Calculated properties

Na$_{3}$Mn$_{2}$BiO$_{6}$ (C2), (001) in-plane biaxial strain of +0.75% by r2SCAN => calculated band gap 1.3 eV
Cd2Zn2Se3Te (P3m1) by r2SCAN => volume 27 Å³ per atom
Zr$_{3}$NiLiCuAl$_{3}$ (P-62c), 12 GPa by vdW-DF2 => volume 16 Å³ per atom
D019 WIr$_{3}$, (11-20) in-plane biaxial strain of +1.6% by MACE-MPA-0 (machine-learned potential) => energy relative to the unstrained cell 18.79 meV/atom, mean in-plane stress, positive in tension 12.47 GPa
ordered K$_{0.2}$Na$_{0.8}$Br (Immm) by mBEEF => electron effective mass 0.37 electron masses
PdAu$_{3}$Ga$_{6}$ (P3m1), 4 GPa by LDA => density of states within about 0.2 eV of the Fermi level 0.303 states/eV per atom
MgCo$_{2}$O$_{4}$ (Fd-3m) by r2SCAN => density 5.181 g/cm³, mean distance to the nearest neighbour 1.920 Å, lattice constant a 8.086 Å, mean distance from the Co site to its 6 nearest neighbours 1.916 Å; vs experiment: a = 8.123 Å (spinel)
ordered Ga$_{0.875}$Al$_{0.125}$N (Cm), 2 GPa by r2SCAN => longest distance from Al to its first shell of neighbours 1.901 Å, change in volume -0.983 %
C$_{20}$H$_{16}$Br$_{4}$FeS$_{8}$Se$_{8}$ (P-1), (010) biaxial strain, ε$_{∥}$ = -2.4%, ε$_{⊥}$ = 0 by r2SCAN+D3(BJ) => density of states within about 0.4 eV of the Fermi level 0.106 states/eV per atom, spin polarisation near the Fermi level -36.09 %, largest spin moment on one atom 3.779 μB, energy relative to the unstrained cell 2.115 meV/atom, mean in-plane stress, positive in tension -0.983 GPa
La4N2O3 (C2/m) by SevenNet-l3i5 (machine-learned potential) => bulk modulus 84 GPa
Rh$_{2}$SiAs (Pmc2$_{1}$) by r2SCAN+SOC (remark: doubtful: it includes the strain energy of another functional's geometry) => formation energy -0.7 eV per atom
Cd2YPt (Cmcm) by PET-OMat-S (machine-learned potential) => bulk modulus 81 GPa
Sr$_{2}$In$_{6}$Si (P-3m1) by r2SCAN => density of states within about 0.2 eV of the Fermi level 0.416 states/eV per atom
Ca$_{4}$Ir$_{2}$Ni$_{2}$AlGa (C2) by MACE-MPA-0 (machine-learned potential) => volume 20 Å³ per atom
Al$_{7}$N$_{3}$P$_{3}$As (Imm2) by r2SCAN => volume 16 Å³ per atom
Ba2SrMgS4 (P2/m) by HSE06 => calculated band gap 3.0 eV
Sc$_{3}$IrCu$_{2}$Al$_{3}$ (P-62m) by MACE-MPA-0 (machine-learned potential) (remark: without LO-TO splitting) => highest zone-center phonon 325 cm⁻¹
Se$_{3}$Te$_{2}$ (Cc) by rev-vdW-DF2 => lattice constant a 8.748 Å, lattice constant b 13.71 Å, lattice constant c 6.474 Å, density 4.708 g/cm³, mean distance to the nearest neighbour 2.528 Å, β of the conventional cell 116.6 °
KNbS$_{2}$ (P-6m2) by vdW-DF-C09 => elastic constant C13 38.62 GPa, elastic constant C33 174.8 GPa, elastic constant C44 48.61 GPa, Poisson's ratio (Hill average) 0.242, longitudinal speed of sound in a polycrystal 6.004 km/s, transverse speed of sound in a polycrystal 3.501 km/s
GdVO$_{3}$ (Pm-3m), fixed PrVO$_{3}$ cell by PBEsol => density of states within about 0.2 eV of the Fermi level 1.331 states/eV per atom, spin polarisation near the Fermi level -70.65 %
Pt$_{3}$Zn$_{7}$ (Amm2) by r2SCAN => volume 14 Å³ per atom
Fe$_{7}$Al (I4/mmm), (001) in-plane biaxial strain of +3.6% by r2SCAN => volume 12 Å³ per atom
CrB-type YGe by HISS => volume 22 Å³ per atom
SrSi$_{4}$O$_{9}$ (P-6c2), fixed BaSi$_{4}$O$_{9}$ cell by M05-2X => calculated band gap 9.0 eV
VIrRhCo (Pmmm), 2 GPa by v2-sregTM => density of states within about 0.2 eV of the Fermi level 0.552 states/eV per atom, mean Fermi velocity 4.305 10⁵ m/s
GeAt$_{2}$ (P6$_{3}$mc) by r2SCAN+rVV10 => formation energy -0.4 eV per atom
MoSe2 (Pa-3) by PBEsol => density of states within about 0.4 eV of the Fermi level 0.620 states/eV per atom, spin polarisation near the Fermi level -12.37 %, shear modulus (Hill average) 49.53 GPa, Young's modulus (Hill average) 128.9 GPa, elastic constant C11 204.6 GPa, elastic constant C12 59.98 GPa
Cu$_{3}$SbTe$_{4}$ (C2/m) by r2SCAN-L (remark: doubtful: it includes the strain energy of another functional's geometry) => formation energy 0.0 eV per atom
SiSe$_{2}$ (I-42d), 6 GPa by rSCAN => calculated band gap 2.0 eV; vs experiment: SiSe2 (phase not stated) at ambient pressure: band gap 2.4 eV
K$_{2}$In$_{2}$S$_{3}$Te (C2) by HSE06 => electron effective mass 0.32 electron masses
Be2Mg3Se2Te3 (R3m), -1% biaxial strain in the (0001) plane by r2SCAN => volume 26 Å³ per atom
HgFe (P4/mmm) by WC (remark: not the ground state) => volume 16 Å³ per atom